When the point defect Sn_Cr in CrInO₂Cl₂ (Pmm2, #25) (1 out of 4) is calculated with DFT (LDA), the net spin magnetisation per cell is 8 μB and the largest local magnetic moment (spin contribution) is 2.978 μB.
When the point defect Al_Si (site 8 of 9) in GeSi₃ (P3m1, #156) (1 out of 36) is calculated with HSEsol (remark: doubtful), the net spin magnetisation per cell is 0.000 μB and the largest local magnetic moment (spin contribution) is 0.000 μB.
When the neutral point defect Pd_Zr (10-fold site) in Sn₂NiPdZr₂ (R3m, #160) (supercell of 24 atoms) is calculated with DFT (LDA), the net spin magnetisation per cell is 0.004 μB and the largest local magnetic moment (spin contribution) is 0.001 μB.
We ran DFT (PBE) on the neutral point defect V_As in InAs (supercell of 32 atoms) (remark: doubtful) and found that its net spin magnetisation per cell is 0.346 μB and its largest local magnetic moment (spin contribution) is 0.013 μB.